## CuWSe4 (copper tungsten selenide) (No. 13)
DFT-PBEsol results
energy of formation: -0.12 eV/atom

## Fe5S4 (I4/m)
r²SCAN+rVV10 results
energy of formation: -0.43 eV/atom

## BeZn3Se4 (beryllium zinc selenide) (No. 160)
DFT-HSE06 results
energy of formation: -0.85 eV/atom

## intermetallic HfV2Rh9 (No. 164)
DFT-PBEsol results
energy of formation: -0.50 eV/atom

## O1-NiO2 (P-3m1)
r²SCAN+D3(BJ) results
energy of formation: -0.89 eV/atom

## Al6As5Sb (No. 156)
DFT-r2SCAN results
energy of formation: -0.54 eV/atom

## intermetallic MoAg2Cu (No. 139)
DFT-PBEsol results
energy of formation: 0.63 eV/atom

## BaZnGe3 (barium zinc germanide) (No. 107)
MS-PBEl results
energy of formation: -0.34 eV/atom

## MgAl2Se4 (magnesium aluminum selenide) (No. 121)
DFT (LDA) results
energy of formation: -0.96 eV/atom

## Cr3Rb3STe5 (No. 8)
PET-OMat-S (machine-learned potential) results
energy of formation: -0.58 eV/atom

## intermetallic Y3Al (No. 221)
AM05 results
energy of formation: -0.19 eV/atom

## Al4As3Ga2N3 (No. 156)
DFT-PBEsol results
energy of formation: -0.38 eV/atom

## AsF5Tl2 (No. 107)
PET-MAD-S 1.6 (machine-learned potential) results
energy of formation: -2.09 eV/atom

## Se4Te2W3 (No. 164)
DFT-HSE06 results
remark: doubtful: it includes the strain energy of another functional's geometry
energy of formation: -0.15 eV/atom

## Mg3Cd2HgTe6 (magnesium cadmium mercury telluride) (No. 156)
r²SCAN+SOC results
energy of formation: -0.74 eV/atom

## ordered TaSe0.75S1.25 (No. 8)
HSE06+D3(BJ) results
energy of formation: -1.12 eV/atom